Na4OCl2 (space group I4/mmm, #139) / DFT-PBEsol (remark: without LO-TO splitting) / top zone-centre optical mode: 445 cm⁻¹